Cs3H2F [No. 71] by LDA => computed bandgap energy 2.47 eV
Ca3FeN3 [Cmcm], (001) surface, 7.4 Å film by MS1 => computed bandgap energy 0.23 eV